First-principles data

crystal	system	method	remark	¹³⁹La isotropic hyperfine coupling constant [MHz]	anisotropic ¹³⁹La hyperfine coupling constant b (A∥ = a + 2b) [MHz]
hexagonal lanthanum(III) oxide	O vacancy neighboring Al incorporated on the La sublattice, charge +1, spin 1/2, on the O site with 6 La at a mean 2.73 Å, about Cs symmetry, nucleus: La with 6 O at 2.34 to 2.77 Å, 3.89 Å from the atom with the most spin, mean of 2 alike	hybrid DFT (HSE06)	the isotropic part lacks core polarization	190	24.1